Computed values

As measured, W2B (I4/mcm) has a formation enthalpy of -66.9 kJ/mol (tetragonal, 298 K). When W2B in I4/mcm is calculated with r2SCAN+rVV10//rev-vdW-DF2 (remark: not checked against measurements), the formation energy per atom is -0.3 eV atom⁻¹. Experimentally, NiAl (Pm-3m) has a formation enthalpy of -28.3 kcal/mol (CsCl type, 298 K). We ran optB88-vdW//rev-vdW-DF2 on CsCl-type nickel monoaluminide and found that its formation energy per atom is -0.7 eV atom⁻¹. We ran optB88-vdW//rev-vdW-DF2 on C15 HfZn2 in Fd-3m (remark: not checked against measurements) and found that its formation energy per atom is -0.2 eV atom⁻¹. In the lab, IrO2 (P42/mnm) shows a formation enthalpy of -240.16 kJ/mol (298 K). When IrO2 (iridium oxide) in P4_2/mnm is calculated with r2SCAN meta-GGA, the formation energy per atom is -0.9 eV atom⁻¹. In the lab, Rh2O3 (phase not stated) shows a formation enthalpy of -91.5 kcal/mol (298 K). When rhodium(III) oxide(II) is calculated with optB88-vdW//rev-vdW-DF2 (remark: not checked against measurements), the formation energy per atom is -0.9 eV atom⁻¹. When TaF5 (C2/m) is measured, the formation enthalpy is -1903.7 kJ/mol, or -3.2884 eV/atom (298 K). When TaF5 (tantalum pentafluoride) in C2/m is calculated with RPBE//rev-vdW-DF2 (remark: not checked against measurements; has imaginary modes), the formation energy per atom is -3.1 eV atom⁻¹. When gamma-titanium monohydride in P4_2/mmc is calculated with RPBE//rev-vdW-DF2 (remark: not checked against measurements), the formation energy per atom is -0.3 eV atom⁻¹. In experiments on AlF3 (R-3c), the formation enthalpy is -1510 kJ/mol, or -3.913 eV/atom (trigonal, 298.15 K). When rhombohedral aluminium fluoride is calculated with RPBE//rev-vdW-DF2 (remark: not checked against measurements), the formation energy per atom is -3.4 eV atom⁻¹.